Formula, Symmetry, System, Functional, Remark, Surface energy [J m-2]
Cd₂Ti₄N, "Fd3̄m, #227", (331)-oriented surface, r2SCAN+rVV10, -, 1.63
Ga₅CoSc, "P4/mmm, #123", "(100)-oriented surface, no spin", DFT (r2SCAN), -, 1.33
BaAl4, I4/mmm, (112) surface, DFT (r2SCAN), -, 0.78
ZnCd₈Be₇Si₁₆As₃₂, "I4̄, #82", (121)-oriented surface, DFT (r2SCAN), may be polar, 0.80